First-principles data

With r2SCAN, we obtain for a (11-20)-oriented surface of CaZrP$_{2}$ [R3m] (slab thickness = 5.7 Å) a CBM depth below vacuum of 3.83 eV.
Calculations on Pt substituting for Ag (6-fold site) in Ag2S [Cmcm] (1 in 16) with TASK yield a computed widest gap in the density of states around E$_{F}$ of 1.455 eV and a computed occupied-unoccupied gap of 0.000 eV. Experimentally, undoped Ag2S (P21/c) has a band gap of 1.1 eV (approximate).
With LAK, we obtain for Pb$_{3}$ZrTiSnO$_{9}$ [Cm] a reciprocal of the direction-averaged inverse hole effective mass of 0.805 m₀ and an energy of mixing ΔE$_{mix}$ (reference states: Pb$_{3}$Ti$_{2}$SnO$_{9}$ and Pb$_{3}$Zr$_{2}$SnO$_{9}$, both in space group Cm) of 1.478 meV atom⁻¹.
Calculations on a (010)-oriented surface of Sr$_{2}$AuCu [P2$_{1}$/m] (slab thickness = 6.7 Å) with r2SCAN yield a mean nearest-neighbour distance of 2.898 Å, a slab thickness d between the centres of the outermost atoms of 4.588 Å and a minimum interatomic distance of 2.589 Å.